formula	system	theory	A_iso(¹³C) [MHz]	dipolar ¹³C hyperfine coupling constant T (A∥ = a_iso + 2T) [MHz]	atomic spin population (Voronoi partitioning) [electrons]	net s-electron spin within the atom's projector augmented-wave sphere [electrons]	p-orbital spin population in the atom's PAW sphere [electrons]
4H-silicon carbide	interstitial N atom, 4H polytype, charge +2, spin 1/2, about Cs symmetry, nucleus: C with 4 Si at 1.83 to 1.90 Å, 2.71 Å from the atom with the most spin, mean of 2 alike	HSE	8.63	2.21	0.017	0.002	0.010